{"formula": "tetragonal Cs2H4Pt", "sg": "I4/mmm", "xc": "PBEsol", "elastic constant C13 [GPa]": 11.20, "elastic constant C33 [GPa]": 28.31, "elastic constant C44 [GPa]": 6.35, "Poisson's ratio (Hill average)": 0.333, "longitudinal speed of sound in a polycrystal [km/s]": 2.080, "transverse speed of sound in a polycrystal [km/s]": 1.040}
{"formula": "cubic Ag2LaMg", "sg": "Fm-3m", "xc": "N12-SX", "density of states within about 0.2 eV of the Fermi level [states/eV per atom]": 0.776, "mean Fermi velocity [10⁵ m/s]": 5.500}
{"formula": "Fr2Rb4IBr5", "sg": "C2/m", "xc": "PBEsol", "static dielectric constant": 5.7}
{"formula": "rhombohedral CaMgTe2", "sg": "R-3m", "xc": "HSE06", "calculated band gap [eV]": 2.34}
{"formula": "tetragonal GeMg2N4Si", "sg": "I-4", "xc": "LDA+SOC", "remark": "doubtful: it includes the strain energy of another functional's geometry", "formation energy [eV/atom]": -1.17}
{"formula": "monoclinic Hg3STe2", "sg": "C2", "xc": "MACE-MPA-0 (machine-learned potential)", "formation energy [eV/atom]": -0.12}
{"formula": "CaHe2HfF6", "sg": "Fm-3m", "xc": "PBEsol", "Poisson's ratio (Hill average)": 0.319, "longitudinal speed of sound in a polycrystal [km/s]": 5.026, "transverse speed of sound in a polycrystal [km/s]": 2.591, "elastic Debye temperature [K]": 347.3}
{"formula": "tetragonal AgTi4", "sg": "I4/mmm", "xc": "EAM (force field)", "elastic constant C44 [GPa]": 50.81, "Poisson's ratio (Hill average)": 0.354, "longitudinal speed of sound in a polycrystal [km/s]": 5.021, "transverse speed of sound in a polycrystal [km/s]": 2.385, "elastic Debye temperature [K]": 305.3}